When a W atom (in Cl4W; bonded to 4 Cl, and to 3 Cu of the surface) of the adsorbed product of the step WCl5 → WCl4* + Cl* on adsorbate-free Cu(100) (θ = 0.99 nm⁻²) is calculated with r²SCAN+rVV10 (remark: may be in another magnetic state; the product may have lower forms), the r(W-Cl) is 2.39 Å, the shortest W(adsorbate)–Cu(surface) bond length is 2.31 Å, the d_max(W–Cu) to the surface is 3.09 Å and the perpendicular height above the outermost heavy atom of the adsorbate-free substrate is 2.0 Å.